Simulation summary

tetragonal BaY2SnOS (P4/nmm) by r2SCAN+rVV10 => net magnetization 0.00 μB/atom
hexagonal Ni9Sb8 (P-6m2) by DFT-r2SCAN => E_f -0.21 eV/atom